First-principles data

Compound & Case & Functional & Remark & Shortest In–S bond length for 6-coordinate In [Å] & max d(In-S) for CN(In) = 6 [Å] & Shortest In–S bond length for 4-coordinate In [Å] & max d(In-S) for CN(In) = 4 [Å] \\
\hline
an α-In2Se3-type monolayer of In2S3 & at -2% biaxial strain, uniform polarization reversal at fixed lattice, at the transition state & r²SCAN+rVV10 & not checked against measurements & 2.50 & 2.87 & 2.39 & 2.51 \\